DFT results

| Compound | System | Method | Remark | Sc 2p XPS chemical shift vs. the equivalent site in the defect-free crystal [eV] | Sc 2p binding energy minus its site-averaged value in the defect-free lattice [eV] |
|---|---|---|---|---|---|
| cubic scandia | complex of the O vacancy and F incorporated on the O sublattice, charge -3, atom: Sc with 4 O at 2.06 to 2.19 Å and 1 F at 2.53 Å, 2.0 Å from the defect | PBEsol ΔSCF on r2SCAN geometries | such values missed their lab check, which had only other elements; less sure, as charge may have moved towards the hole | -2.87 | -2.90 |